DFT results

Calculations on the (100) surface of Ti4N3 (I4/mmm) (6.3 Å film) with PET-MAD-S 1.6 (machine-learned potential) yield a surface formation energy of 1.91 J m-2.
With HSE06, we obtain for a (110)-oriented film of VPd2Cu intermetallic (about 8 Å thick, with Li for the outermost Cu) an electron work function of 3.83 eV.
Calculations on the (10-10) facet of barium palladium germanide BaPdGe2 (R-3m) (12.4 Å film) with HSE12s (remark: doubtful: it includes the strain energy of another functional's geometry) yield a surface formation energy of 0.81 J m-2.
With HSE06, we obtain for the (11-20) surface of Y2CuAs2 (P63/mmc) (6.1 Å film) a calculated E_g of 0.00 eV.
With optB88-vdW, we obtain for a Hg atom occupying a Ga lattice site (12-fold site) in Ca3Zn2Ga9 intermetallic (C2/m) (1 in 18) (remark: doubtful: it includes the strain energy of another functional's geometry) an energy of substitution of 0.09 eV.
With PBEsol, we obtain for a Ru atom occupying an Al lattice site in NiAs-type AlP (1 in 18) a DOS within ~0.4 eV of E_F of 0.221 states/eV per atom.
With PBEsol, we obtain for the neutral B vacancy in plutonium rhenium boride PuReB2 (Pnma) (32-atom cell, from the pure elements) an energy of formation of 1.97 eV.
Calculations on an isolated sheet of GeSSe (Pmm2) (3 layers) with r2SCAN+D3(BJ) (remark: doubtful: the smearing may have much effect on the result) yield a valence band maximum below the vacuum level of 4.21 eV.
With rVV10, we obtain for a sheet of Ti2SiAsTe2 (P-4m2) (1 layer) a cleaving energy of 0.48 J m-2.
With r2SCAN+D3(BJ), we obtain for the (11-20) facet of scandium indium sulfide Sc2InS (R-3m) (5.3 Å film) a surface formation energy of 1.41 J m-2.
With HSE06, we obtain for a neutral Bi interstitial in Mg4Bi3 intermetallic (I-43d) (28-atom cell, Bi-rich) (remark: doubtful: it includes the strain energy of another functional's geometry) an energy of formation of 0.88 eV.
With r2SCAN+D3(BJ), we obtain for the (11-20) surface of Cd2ZnS2Te (P3m1) (6.2 Å film) a surface formation energy of 0.39 J m-2.